Computed values

r2SCAN on HSE06 geometries run on monoclinic HfO₂ (P2₁/c), beryllium atom occupying a hafnium lattice site (Be_{Hf}), charge -1, spin 1/2, about C1 symmetry, nucleus: Be with 3 O at 1.53 to 1.57 Å and 1 Hf at 2.59 Å, part of the defect, 3.21 Å from the atom with the most spin (remark: this charge is never the stable one) finished: isotropic part of the beryllium-9 hyperfine coupling tensor = 0.11 MHz, axial hyperfine constant (A∥ − a_iso)/2 of the ⁹Be nucleus = -0.25 MHz, CQ(⁹Be) = 1.95 MHz, site spin magnetisation (Voronoi-cell integration) = 0.000 electrons
DD-PBE0 on HSE06 geometries run on wurtzite AlN (P6₃mc), beryllium–sulfur complex (Be_{Al}–S_{N}), charge +1, spin 1/2, about Cs symmetry, nucleus: Be with 2 N at 1.63 Å and 1 S at 2.04 Å, part of the defect, 2.5 Å from the atom with the most spin finished: isotropic part of the beryllium-9 hyperfine coupling tensor = 1.71 MHz, axial hyperfine constant (A∥ − a_iso)/2 of the ⁹Be nucleus = -0.66 MHz, CQ(⁹Be) = -2.15 MHz, site spin magnetisation (Voronoi-cell integration) = 0.011 electrons
HSE06 run on h-BN (P6₃/mmc), aluminum–beryllium complex (Al_{B}–Be_{B}), at the measured lattice, charge 0, spin 1/2, about C1 symmetry, nucleus: Be with 3 N at 1.54 to 1.59 Å, part of the defect, 1.59 Å from the atom with the most spin finished: isotropic part of the beryllium-9 hyperfine coupling tensor = 5.08 MHz, axial hyperfine constant (A∥ − a_iso)/2 of the ⁹Be nucleus = -1.70 MHz, CQ(⁹Be) = 2.32 MHz, electric field gradient asymmetry parameter = 0.56, site spin magnetisation (Voronoi-cell integration) = 0.006 electrons, s-orbital spin population in the atom's PAW sphere = -0.004 electrons